Computed values

We ran DFT (PBEsol) on CaScB4 (space group P6/mmm) and found that its elastic stiffness c33 is 329.1 GPa, its elastic stiffness c44 is 127.7 GPa, its Poisson's ratio (Voigt–Reuss–Hill average) is 0.138, its longitudinal wave speed cL in a polycrystal is 10.51 km/s, its transverse elastic wave velocity in the polycrystal is 6.814 km/s and its elastic-constant Debye temperature TD is 1006 K.
When Al2SiS (space group I-42d) is calculated with DFT (LDA), the elastic stiffness c33 is 106.4 GPa, the elastic stiffness c44 is 44.41 GPa, the Poisson's ratio (Voigt–Reuss–Hill average) is 0.293, the longitudinal wave speed cL in a polycrystal is 7.236 km/s, the transverse elastic wave velocity in the polycrystal is 3.915 km/s and the elastic-constant Debye temperature TD is 470.4 K.
When Sr2CaPt7Al2 (space group R-3m) is calculated with DFT (PBEsol), the elastic stiffness c33 is 232.2 GPa, the elastic stiffness c44 is 51.24 GPa and the Poisson's ratio (Voigt–Reuss–Hill average) is 0.304.
When K2CuIrH6 (space group P-3m1) is calculated with DFT (PBEsol), the elastic stiffness c33 is 167.5 GPa, the elastic stiffness c44 is 3.00 GPa and the Poisson's ratio (Voigt–Reuss–Hill average) is 0.296.
We ran DFT (PBEsol) on Ta3Mo2Rh (space group P4/mmm) and found that its elastic stiffness c33 is 406.9 GPa, its elastic stiffness c44 is 60.71 GPa, its Poisson's ratio (Voigt–Reuss–Hill average) is 0.354, its longitudinal wave speed cL in a polycrystal is 4.964 km/s, its transverse elastic wave velocity in the polycrystal is 2.358 km/s and its elastic-constant Debye temperature TD is 312.4 K.
We ran DFT (PBEsol) on Nb2TiMoC4 (space group I-4m2) and found that its elastic stiffness c33 is 698.9 GPa, its elastic stiffness c44 is 172.9 GPa, its Poisson's ratio (Voigt–Reuss–Hill average) is 0.229, its longitudinal wave speed cL in a polycrystal is 8.967 km/s, its transverse elastic wave velocity in the polycrystal is 5.314 km/s and its elastic-constant Debye temperature TD is 800.1 K.
When TlMnSbI6 (space group P312) is calculated with DFT (PBEsol), the elastic stiffness c33 is 15.03 GPa, the elastic stiffness c44 is 7.33 GPa, the maximum site-projected spin moment is 4.441 μB, the Poisson's ratio (Voigt–Reuss–Hill average) is 0.335, the longitudinal wave speed cL in a polycrystal is 2.115 km/s and the transverse elastic wave velocity in the polycrystal is 1.053 km/s.
When Rb2KTaNb2O9 (space group P3m1) is calculated with N12, the elastic stiffness c33 is 219.5 GPa, the elastic stiffness c44 is 26.62 GPa, the frequency of the highest optical mode at Γ in the computed cell is 872.0 1/cm, the Poisson's ratio (Voigt–Reuss–Hill average) is 0.373, the longitudinal wave speed cL in a polycrystal is 4.950 km/s and the transverse elastic wave velocity in the polycrystal is 2.231 km/s.
When RhCu5 (space group R32) is calculated with DFT (PBEsol), the elastic stiffness c33 is 309.8 GPa, the elastic stiffness c44 is 46.03 GPa, the Poisson's ratio (Voigt–Reuss–Hill average) is 0.356, the longitudinal wave speed cL in a polycrystal is 5.169 km/s, the transverse elastic wave velocity in the polycrystal is 2.446 km/s and the elastic-constant Debye temperature TD is 359.8 K.
We ran DFT (PBEsol) on Hf7C2N5 (space group I4/mmm) and found that its elastic stiffness c33 is 597.2 GPa, its elastic stiffness c44 is 155.1 GPa and its Poisson's ratio (Voigt–Reuss–Hill average) is 0.224.
When Y2PdAs2 (space group P63mc) is calculated with DFT (PBEsol), the elastic stiffness c33 is 105.4 GPa, the elastic stiffness c44 is 61.09 GPa, the Poisson's ratio (Voigt–Reuss–Hill average) is 0.290, the longitudinal wave speed cL in a polycrystal is 4.835 km/s, the transverse elastic wave velocity in the polycrystal is 2.628 km/s and the elastic-constant Debye temperature TD is 315.6 K.
When Ti3Fe2Pd (space group P4/mmm) is calculated with DFT (PBEsol), the elastic stiffness c33 is 294.5 GPa, the elastic stiffness c44 is 66.17 GPa, the Poisson's ratio (Voigt–Reuss–Hill average) is 0.329, the longitudinal wave speed cL in a polycrystal is 6.239 km/s, the transverse elastic wave velocity in the polycrystal is 3.148 km/s and the elastic-constant Debye temperature TD is 442.9 K.
When Ca4LaSe5 (space group I4/mmm) is calculated with DFT (PBEsol), the elastic stiffness c33 is 129.9 GPa, the elastic stiffness c44 is 25.30 GPa, the Poisson's ratio (Voigt–Reuss–Hill average) is 0.245, the longitudinal wave speed cL in a polycrystal is 4.823 km/s, the transverse elastic wave velocity in the polycrystal is 2.802 km/s and the elastic-constant Debye temperature TD is 313.6 K.
We ran DFT (LDA) on Ca5Bi2O2 (space group P4/mmm) and found that its elastic stiffness c33 is 118.1 GPa, its elastic stiffness c44 is 38.41 GPa, its frequency of the highest optical mode at Γ in the computed cell is 446.7 1/cm, its Poisson's ratio (Voigt–Reuss–Hill average) is 0.248, its longitudinal wave speed cL in a polycrystal is 4.685 km/s and its transverse elastic wave velocity in the polycrystal is 2.712 km/s.
When La4PSe2S (space group I4/mmm) is calculated with hybrid DFT (HSE06), the elastic stiffness c33 is 184.0 GPa, the elastic stiffness c44 is 27.67 GPa, the energy of mixing ΔE_mix (reference states: La4PSe3 and La4PS3, both in space group I4/mmm) is 12.64 meV atom⁻¹, the Poisson's ratio (Voigt–Reuss–Hill average) is 0.264, the longitudinal wave speed cL in a polycrystal is 4.802 km/s and the transverse elastic wave velocity in the polycrystal is 2.721 km/s.
When CuCdHgAlS4 (space group I-4) is calculated with DFT (PBEsol), the elastic stiffness c33 is 90.17 GPa, the elastic stiffness c44 is 34.35 GPa, the frequency of the highest optical mode at Γ in the computed cell is 434.9 1/cm, the energy of mixing ΔE_mix (reference states: CuHg2AlS4 and CuCd2AlS4, both in space group I-4) is -0.167 meV atom⁻¹, the Poisson's ratio (Voigt–Reuss–Hill average) is 0.351 and the longitudinal wave speed cL in a polycrystal is 4.523 km/s.